| crystal | symmetry | case | method | remark | result |
|---|---|---|---|---|---|
| rhombohedral AuMg4PtRh2 | #166 | neutral platinum monovacancy, 32-atom cell | r2SCAN meta-GGA | - | mean outward shift of the defect site's first shell of neighbours -0.054 Å; largest shift of a host atom 0.082 Å |
| tetragonal F7K2Mn2Rb | #139 | gallium substitutional on manganese, 1 in 4 | WC | not the ground state; doubtful: it includes the strain energy of another functional's geometry | substitution energy 1.2 eV |